HfSb (space group Cmcm, #63)
functional: r2SCAN meta-GGA
share of sunlight that a flat surface absorbs: 50 %
plasmonic quality −ε1/ε2 at 633 nm: 0.00
reflectance at 633 nm: 49 %
transmittance of daylight through a film 10 nm thick: 24 %

NbPdSi (space group Pnma, #62)
functional: r2SCAN meta-GGA
share of sunlight that a flat surface absorbs: 46 %
plasmonic quality −ε1/ε2 at 633 nm: 0.00
reflectance at 633 nm: 52 %
transmittance of daylight through a film 10 nm thick: 20 %
contrast of the reflectance between polarisations at 633 nm: 6 points
ratio of the second-greatest to the greatest of the three principal plasma energies: 0.97

Mg2PdIn2 (space group I4/mmm, #139)
functional: r2SCAN+rVV10
share of sunlight that a flat surface absorbs: 16 %
plasmonic quality −ε1/ε2 at 633 nm: 1.87
reflectance at 633 nm: 85 %
transmittance of daylight through a film 10 nm thick: 20 %
contrast of the reflectance between polarisations at 633 nm: 3 points
ratio of the second-greatest to the greatest of the three principal plasma energies: 1

Ni6Ga2B (space group Fm-3m, #225)
functional: r2SCAN meta-GGA
share of sunlight that a flat surface absorbs: 38 %
plasmonic quality −ε1/ε2 at 633 nm: 0.60
reflectance at 633 nm: 64 %
transmittance of daylight through a film 10 nm thick: 33 %